DFT results

- CrO8Se2Tl (No. 147): r2SCAN+rVV10 theoretical density 5.19 g/cm3, ΔE vs. competing phases 5 meV/atom, cohesion energy 4.01 eV/atom
- CrMnS3V (No. 9): DFT (r2SCAN) theoretical density 4.31 g/cm3, ΔE vs. competing phases 51 meV/atom, cohesion energy 4.44 eV/atom
- Al2LaNi (No. 63): DFT (r2SCAN) theoretical density 5.26 g/cm3, ΔE vs. competing phases -4 meV/atom, cohesion energy 4.55 eV/atom, N(E_F) 0.51 per eV per atom
- Cu2PtCl6 (C2/m): r2SCAN+rVV10 theoretical density 4.31 g/cm3, ΔE vs. competing phases 44 meV/atom, cohesion energy 3.16 eV/atom
- CuS2Ti (No. 164): DFT (r2SCAN) theoretical density 4.75 g/cm3, ΔE vs. competing phases 135 meV/atom, cohesion energy 4.68 eV/atom, N(E_F) 0.41 per eV per atom
- Cd2P3RbSn (No. 131): DFT (r2SCAN) theoretical density 4.43 g/cm3, ΔE vs. competing phases 68 meV/atom, cohesion energy 2.57 eV/atom, N(E_F) 0.18 per eV per atom
- BrNbO2 (No. 40): r2SCAN+rVV10 theoretical density 4.91 g/cm3, ΔE vs. competing phases -11 meV/atom, cohesion energy 5.86 eV/atom
- As4CeLiNi4 (No. 65): DFT (r2SCAN) theoretical density 7.02 g/cm3, ΔE vs. competing phases 67 meV/atom, cohesion energy 4.18 eV/atom, N(E_F) 0.55 per eV per atom